| Formula | Case | Functional | Remark | Result |
|---|---|---|---|---|
| a bilayer of GaSe-type GaInS2 (S-Ga-In-S from the bottom) on ZrS2 with its upper layer shifted 1/6 of the cell's long diagonal from AbC CbbC stacking | sites lettered from the bottom, anions in capitals, strained to a common lattice, AbC AccA is at 1/3 | r2SCAN+rVV10 | not checked against measurements | energy relative to AbC AccA stacking 44.91 meV per unit cell; vdW gap d_vdW (atomic plane to atomic plane) 3.418 Å; electrostatic potential offset between vacuum plateaus (top minus bottom) -324.8 mV |
| a bilayer of GaSe-type Ga2SSe (Se-Ga-Ga-S from the bottom) on SnS2 in AbC CbbC stacking | sites lettered from the bottom, anions in capitals, strained to a common lattice | rev-vdW-DF2 | not checked against measurements; sensitive to the choice of valence shells | energy relative to AbC AccA stacking 73.33 meV per unit cell; vdW gap d_vdW (atomic plane to atomic plane) 3.755 Å |